Calculated properties

NaZr₂TiF₁₁ (C2/m, monoclinic), O on the F site (site 1 of 5), sublattice concentration 1/22
functional: HISS
calculated gap between filled and empty levels: 2.072 eV
net spin moment of the cell: 3 μB
largest spin moment on one atom: 1.549 μB

VTaO4 (P2/c), neutral O interstitial, 24-atom cell
functional: HISS
calculated gap between filled and empty levels: 2.638 eV
net spin moment of the cell: 6 μB
largest spin moment on one atom: 1.664 μB

CuI₂O₆ (P2₁/m, monoclinic), neutral Cu vacancy, cell size N_atoms = 36
functional: HSE06+D3(BJ)
calculated gap between filled and empty levels: 1.521 eV
net spin moment of the cell: 1 μB
largest spin moment on one atom: 0.787 μB

wurtzite ZnO, Te on the Zn site, sublattice concentration 1/18
functional: GW (G0W0 from r²SCAN)
calculated gap between filled and empty levels: 1.457 eV

In₂AlPAs₂ (P3m1, trigonal), neutral antisite In on the As sublattice (site 2 of 4), cell size N_atoms = 48
functional: PBE0
calculated gap between filled and empty levels: 0.000 eV

In₄Al₃AsSb₆ (Cm, monoclinic)
functional: PBEsol
calculated gap between filled and empty levels: 0.193 eV
calculated widest gap near the Fermi level: 0.203 eV

Sn3Ge8Si (Cm)
functional: HSE06
calculated gap between filled and empty levels: 0.079 eV

Na2FeBr4 (Cmmm), Se substituting for Br (4-fold site), 1 in 16
functional: HSE06
calculated gap between filled and empty levels: 1.941 eV
net spin moment of the cell: 17 μB
largest spin moment on one atom: 3.863 μB

24R-SiC, Zn on the Si site (site 1 of 8), 12.5% Zn doping
functional: HSE06
calculated gap between filled and empty levels: 0.000 eV

GeSi₈C (Cm, monoclinic)
functional: r2SCAN
calculated gap between filled and empty levels: 0.000 eV

ordered Cd₀.₆Hg₀.₄Se₀.₄Te₀.₆ (Cm, monoclinic), In on the Cd site (next to 4 Te), sublattice concentration 1/9
functional: LDA
calculated gap between filled and empty levels: 0.000 eV

TiS2 (I41/amd), Al substituting for Ti, 1 in 8
functional: vdW-DF-cx
calculated gap between filled and empty levels: 0.000 eV

BiSb₃Te₃ (C2/m, monoclinic)
functional: HSE06+D3(BJ)
calculated gap between filled and empty levels: 0.193 eV

K₂CdPbO₄ (P2/m, monoclinic)
functional: HSE06
calculated gap between filled and empty levels: 2.142 eV

rocksaline MgMoN₂, Hf on the Mo site, 12.5% Hf doping
functional: r2SCAN
calculated gap between filled and empty levels: 0.000 eV

Al₃B₂As₅ (I4̄m2, tetragonal), neutral Al vacancy (site 1 of 2), cell size N_atoms = 50
functional: AM05
calculated gap between filled and empty levels: 0.000 eV

Cu₂HgSiSe₄ (Pmn2₁, orthorhombic), Ga on the Si site, sublattice concentration 1/4
functional: PBEsol
calculated gap between filled and empty levels: 0.000 eV

Pb₆CdTe₇ (I4/mmm, tetragonal), Ga on the Pb site (site 2 of 3), sublattice concentration 1/12
functional: r²SCAN+rVV10
calculated gap between filled and empty levels: 0.000 eV

SnSi₂Ge₃ (P4̄m2, tetragonal), neutral Ge vacancy (site 4 of 4), cell size N_atoms = 24
functional: HSE06
calculated gap between filled and empty levels: 0.000 eV

2H-MoSe₂, Y on the Mo site, sublattice concentration 1/8
functional: HSE06+D3(BJ)
calculated gap between filled and empty levels: 0.108 eV
net spin moment of the cell: 3 μB
largest spin moment on one atom: 0.700 μB

In₆NAs₅ (P3m1, trigonal), neutral antisite In on the As sublattice (site 5 of 5), cell size N_atoms = 36
functional: LDA
calculated gap between filled and empty levels: 0.000 eV

TaP (I4₁md, tetragonal)
functional: HSEsol
calculated gap between filled and empty levels: 0.115 eV

In6AlP2As5 (Cm), neutral In-on-P antisite (next to 4 In), 42-atom cell
functional: HSE06
remark: doubtful: the moment doesn't fit the electron count, so bands are partly filled on this k-mesh
calculated gap between filled and empty levels: 0.000 eV
net spin moment of the cell: 1 μB
largest spin moment on one atom: 0.126 μB

LaAlSe₃ (C2/m, monoclinic), As on the Se site (next to 2 Al), sublattice concentration 1/18
functional: HSE06
calculated gap between filled and empty levels: 0.956 eV
net spin moment of the cell: 1 μB
largest spin moment on one atom: 0.311 μB